First-principles data

formula	symmetry	functional	remark	result
AlGd3O	Pm-3m	r2SCAN	without LO-TO splitting	highest-frequency Γ mode without LO–TO splitting 396 cm⁻¹
Sr6BiAl(BO3)6	R-3	r2SCAN	-	highest lattice vibrational frequency 1378 cm⁻¹; highest longitudinal-optic mode frequency at the Brillouin zone centre 1354 cm⁻¹; first moment of the normalized phonon density of states 473 cm⁻¹; Debye characteristic temperature from the first moment of the phonon spectrum 907 K; widest phononic band gap 245 cm⁻¹; vibrational zero-point energy 87.9 meV atom⁻¹